First-principles data

Task: estimate the TPSS result for BGaNP [P3m1] (+2.4% equibiaxial strain in (0001)).
Answer: average volume per atom 12.4 Å^3/atom